Zr4TaWAu2 [P4/mmm], 1 + 1 superlattice
functional: PBEsol
density of states within about 0.4 eV of the Fermi energy: 0.902 states/eV per atom